compound; system; functional; remark; m_spin(coated FM slab) − m_spin(uncoated FM slab) [μB per molecule]
bare Ni(111); ordered monolayer of the phosphonic acid C11H26NO3P (R-PO(OH)2 → RPO3H* + ½ H2, R = 11-aminoundecyl), 3.21 molecules per nm², 1 per cell; r²SCAN+rVV10 on rev-vdW-DF2 geometries; "not checked against measurements; uncertain by about 0.2 μB"; 0.1